Task: estimate the r2SCAN+rVV10 result for Ge$_{2}$TaSe$_{4}$ (P$\bar{3}$m1, no. 164).
Answer: E$_{form}$ -0.50 eV per atom

Task: estimate the r2SCAN+rVV10 result for Zn$_{3}$O$_{2}$S (P4$_{2}$/mnm, no. 136).
Answer: E$_{form}$ -1.35 eV per atom

Q: What does DFT (r2SCAN) give for TiMo$_{3}$B$_{8}$ (R3m, no. 160)?
A: The E$_{form}$ is -0.57 eV per atom.

Q: What does DFT (r2SCAN) give for BaCaPd2O5 (P21)?
A: The E$_{form}$ is -1.73 eV per atom.

Q: What does r2SCAN+rVV10 give for Sc$_{2}$Si$_{2}$N$_{4}$Se (P2$_{1}$/c, no. 14)?
A: The E$_{form}$ is -1.57 eV per atom.

Task: estimate the DFT (r2SCAN) result for Sc$_{3}$ZrN (P4/nmm, no. 129).
Answer: E$_{form}$ -0.82 eV per atom

Q: What does r2SCAN+rVV10 give for HgZn$_{4}$Se$_{5}$ (P2$_{1}$, no. 4)?
A: The E$_{form}$ is -0.70 eV per atom.

Task: estimate the DFT (r2SCAN) result for Fe$_{3}$Co$_{4}$Zn (P4/mbm, no. 127).
Answer: E$_{form}$ -0.15 eV per atom

Q: What does DFT (r2SCAN) give for TaVGe$_{2}$ (Cmmm, no. 65)?
A: The E$_{form}$ is -0.26 eV per atom.

Task: estimate the DFT (r2SCAN) result for CaAl2P2Te (R3m).
Answer: E$_{form}$ -0.91 eV per atom

Q: What does DFT (r2SCAN) give for Cr$_{2}$Si (Immm, no. 71)?
A: The E$_{form}$ is -0.10 eV per atom.

Q: What does DFT (r2SCAN) give for In$_{16}$O$_{23}$(O$_{2}$) (P1, no. 1) (NSP calculation)?
A: The E$_{form}$ is -1.77 eV per atom.

Task: estimate the r2SCAN+rVV10 result for SrI2Br4 (I4/mcm).
Answer: E$_{form}$ -1.00 eV per atom

Q: What does DFT (r2SCAN) give for Sr$_{3}$MgPtO$_{6}$ (R$\bar{3}$c, no. 167)?
A: The E$_{form}$ is -2.50 eV per atom.

Q: What does DFT-PBEsol give for Ti$_{2}$CrMn$_{2}$C$_{2}$ (I4/mmm, no. 139)?
A: The E$_{form}$ is -0.45 eV per atom.

Q: What does DFT (r2SCAN) give for Cr6Ru (Cmmm)?
A: The E$_{form}$ is 0.05 eV per atom.